Calculated properties

HSE06 predicts that SrPb2(BO3)2 [P-3] has a calculated monolayer band gap of 5.03 eV. r2SCAN+rVV10 predicts that a random substitutional alloy of GexPt1−xTe (x = 0.933) [R3m, rhombohedral] has an E_mix of 26.2 meV/atom, a symmetric Margules parameter W of 0.843 eV per shared site, a ρ of 6.57 g/cm3 and a unit-cell volume increase over the Vegard value of -1.4 %. PBE0 predicts that a pair made of a C dopant on an Al site and an Al monovacancy in sapphire (aluminium oxide) (remark: C_Al–v_Al(-3) may not be converged; v_Al can rearrange into a lower defect) has a pair binding energy ((C_Al–V_Al) (q = -3) from C_Al (q = 0) + V_Al (q = -3), positive if bound) of 0.96 eV. HSE06 gives the (010) face of C8H8BF2LiN2O4 [P21/m, monoclinic] (terminated by N (out of ON), with C, 2 H, C, C, 2 H, 2 H, C, C, 2 H, C, ON, O, C, LiBF2, C, O, ON, C, 2 H, C, C, 2 H, 2 H, C, C, 2 H, C, ON and O beneath, from the bulk band edges) an ionization energy of 8.6 eV. r2SCAN predicts that hole self-trapping in CNAS (Ca3Al3NbSi2O14) has a self-trapping energy EST of 1.19 eV, an Et − Ev of 2.72 eV, a strain energy of the distorted lattice of 1.53 eV and an activation energy for hopping of 0.56 eV. HSE06 gives a Sb dopant on a Ge site in Rb2GeS3 [C2/m, monoclinic] an ε(0/+) − Ev of 1.85 eV, an Ec − ε(0/+) of 1.54 eV, an ε(-/0) − Ev of 1.91 eV and an Ec − ε(-/0) of 1.49 eV. r2SCAN predicts that the (010) face of LiLa2SbO6 [P21/c, monoclinic] (O-terminated, with O beneath, from the bulk band edges) has an ionization energy of 6.7 eV. r2SCAN predicts that the (110) surface of MnCo3Ga2 [Cmmm] (ending in half a plane of Co over Ga, Co and Mn) has a γ_surf of 2.1 J/m2.